Simulation summary

We ran DFT-r2SCAN on H_i in amorphous InGaZnO4 with a low mass density of 5.53 g/cm³ (charge -1, with H bonded to Ga at 1.74 Å, Zn at 1.83 Å, Zn at 2.14 Å, and 2.58 Å from the nearest O) (remark: a learned potential made the glass; this method's wavenumbers just missed their lab check) and found that its harmonic ν_max of H is 1368 cm-1 and its H Bader charge is -0.48 e.